compound	space group	system	functional	remark	result
FeRh₅Ga₄ (110)	P4/mmm	8.4 Å thick film	HSEsol	-	DOS within ~0.2 eV of EF 0.320 states/eV per atom; spin polarisation of the electronic states near the Fermi level -5.27 %; max. atomic spin moment ms 3.713 μ_B
HfPd₂Sn	-	slab model of the (110) surface, film thickness ~9 Å	hybrid DFT (HSE06)	-	DOS within ~0.2 eV of EF 0.409 states/eV per atom
BaFeRhAs₂	I4̄m2	-	HSE12	-	DOS within ~0.2 eV of EF 0.268 states/eV per atom
ZrTiSiGe	Pm	-	DFT (r2SCAN)	-	DOS within ~0.2 eV of EF 0.348 states/eV per atom
AuIn₃	-	slab model of the (100) surface, approx. thickness 10 Å, Sn instead of the outermost In	HISS+SOC	-	DOS within ~0.2 eV of EF 0.390 states/eV per atom
BaPt2Zn2	I4/mmm	-	HSE12s	-	DOS within ~0.2 eV of EF 0.282 states/eV per atom
Ti2VSn	P4/mmm	(110) surface, 11.7 Å film	mBEEF	-	DOS within ~0.2 eV of EF 1.064 states/eV per atom
BaY₂Ag₃	-	slab model of the (110) surface, ca. 8 Å thick, in the ordered crystal's own setting, outermost Ba sites occupied by Eu	DFT (r2SCAN)	-	DOS within ~0.2 eV of EF 0.892 states/eV per atom; spin polarisation of the electronic states near the Fermi level 8.62 %; max. atomic spin moment ms 7.115 μ_B
Ca₃Ir₂B (100)	C2/c	13.4 Å thick film	r²SCAN+D3(BJ)-ATM	-	DOS within ~0.2 eV of EF 0.452 states/eV per atom
Ta₂Rh₃ (010)	Fdd2	13.1 Å thick film	OFR2	-	DOS within ~0.2 eV of EF 0.891 states/eV per atom
MgIn3Sn2	-	(010) film, about 14 Å thick (on the ordered crystal's own axes)	DFT (LDA)	doubtful	DOS within ~0.2 eV of EF 0.523 states/eV per atom
W₂GeSi₃ (001)	P2₁/m	7.9 Å thick film	DFT-PBEsol	-	DOS within ~0.2 eV of EF 0.465 states/eV per atom
Ti2Rh	I4/mmm	(110) surface, 8.6 Å film	DFT-PBEsol	-	DOS within ~0.2 eV of EF 1.245 states/eV per atom
TaPdZn₂ (110)	P4/mmm	6.1 Å thick film	DFT-PBEsol	doubtful: the k-mesh, or the interpolation on it, may be too coarse	DOS within ~0.2 eV of EF 0.789 states/eV per atom
V7Ru	I4/mmm	-	AM05	-	DOS within ~0.2 eV of EF 1.123 states/eV per atom
Bi₂CuO₄ (100)	I4/mmm	7.8 Å thick film	HISS	-	DOS within ~0.2 eV of EF 0.246 states/eV per atom
U₂PtC₂ (110)	I4/mmm	4.9 Å thick film	r²SCAN+SOC	-	DOS within ~0.2 eV of EF 0.777 states/eV per atom; max. atomic spin moment ms 1.768 μ_B; largest orbital moment magnitude on any atom 1.055 μ_B
RbO₂ (010)	C2/c	6.8 Å thick film	DFT-PBEsol	-	DOS within ~0.2 eV of EF 1.518 states/eV per atom
AuAl (100)	Pnma	6.2 Å thick film	v2-sregTM	-	DOS within ~0.2 eV of EF 0.327 states/eV per atom
Sc₄Te₄Se (110)	C2/m	7.5 Å thick film	DFT-PBEsol	-	DOS within ~0.2 eV of EF 0.619 states/eV per atom
YScFe2CGe2	Cm	(010) surface, 3.9 Å film	DFT-PBEsol	-	DOS within ~0.2 eV of EF 0.774 states/eV per atom
Pt5Ag6	-	(100) film, about 9 Å thick ({211} on the underlying cubic axes)	DFT-PBEsol	-	DOS within ~0.2 eV of EF 0.793 states/eV per atom
AlB2-type UB₂ (101̄1)	-	11.0 Å thick film	PBEsol+SOC	-	DOS within ~0.2 eV of EF 1.442 states/eV per atom
ZrCu₃ (0001)	P6₃/mmc	10.4 Å thick film	DFT-PBEsol	-	DOS within ~0.2 eV of EF 0.773 states/eV per atom
CaScPt₂Ga₂ (112̄0)	P3̄m1	8.7 Å thick film	DFT (r2SCAN)	-	DOS within ~0.2 eV of EF 0.620 states/eV per atom
TiVC	I4̄m2	-	r²SCAN+rVV10	-	DOS within ~0.2 eV of EF 0.536 states/eV per atom
RhPd4Ni4	-	(100) film, about 8 Å thick (on the ordered crystal's own axes), with Pt for the outermost Ni	BEEF-vdW	-	DOS within ~0.2 eV of EF 1.500 states/eV per atom; spin polarisation of the electronic states near the Fermi level -37.50 %; max. atomic spin moment ms 0.960 μ_B
YPd₂Zn₄ (100)	P4₂/mnm	11.0 Å thick film	r²SCAN+D3(BJ)-ATM	-	DOS within ~0.2 eV of EF 0.444 states/eV per atom
CaPd₄Ge₂ (001)	P4₂/mnm	7.7 Å thick film	hybrid DFT (HSE06)	-	DOS within ~0.2 eV of EF 0.310 states/eV per atom
SrCu₂As₂ (100)	P4/nmm	8.5 Å thick film	optPBE-vdW	-	DOS within ~0.2 eV of EF 0.508 states/eV per atom
Ti₇Nb₃	-	slab model of the (100) surface, ca. 13 Å thick, in the ordered crystal's own setting, outermost Ti sites occupied by Mn	DFT-PBEsol	-	DOS within ~0.2 eV of EF 1.412 states/eV per atom; spin polarisation of the electronic states near the Fermi level 0.71 %
Sc2Au3Ag	P4mm	(110) surface, 7.4 Å film	HSEsol	-	DOS within ~0.2 eV of EF 0.521 states/eV per atom